Computed values

V4InGaN2 in P-6m2, hexagonal was studied in r²SCAN, where its largest on-site spin moment (sphere-integrated) equals 0.98 μ_B and its energy of the lowest competing magnetic order relative to the lowest altermagnetic order equals -3.0 meV per magnetic atom. Within r²SCAN+U+rVV10, BaMnCl5 in Cc, monoclinic is found to have a largest on-site spin moment (sphere-integrated) of 3.72 μ_B and an energy of the lowest competing magnetic order relative to the lowest altermagnetic order of -1.2 meV per magnetic atom. Within r²SCAN+U+rVV10, Cs3Ag2MnBr9 in P-3m1, trigonal is found to have a largest on-site spin moment (sphere-integrated) of 4.35 μ_B. Within r²SCAN+rVV10, CsTiAt3 in P63/mmc is found to have a largest on-site spin moment (sphere-integrated) of 1.61 μ_B and an energy of the lowest competing magnetic order relative to the lowest altermagnetic order of -228 meV per magnetic atom.